Calculated properties

In₃ScO₆ (space group R3) / WC (remark: doubtful) / hole conductivity effective mass (directional harmonic mean): 2.034 m0
Cd₂STe (space group R3m), neutral tellurium-on-sulfur antisite defect (site 1 of 2), periodic cell with 32 atoms / DFT-PBEsol / theoretical energy separation between the highest filled and lowest empty states: 0.038 eV